Calculated properties

[r2SCAN meta-GGA] L10 NiCu, (110) surface plane, film thickness 3.4 Å: electron work function = 4.94 eV